c-indium oxide, Mo replacing In (Mo<sub>In</sub>), charge +1, spin 1, on the In site with 6 O at a mean 2.19 Å, about C2 symmetry, nucleus: In with 6 O at 2.17 to 2.27 Å, 3.38 Å from the atom with the most spin, mean of 2 alike
functional: r2SCAN on HSE06 geometries
quadrupole coupling eQVzz/h of ¹¹⁵In: 166 MHz
net spin on the atom (in its Voronoi cell): 0.012 electrons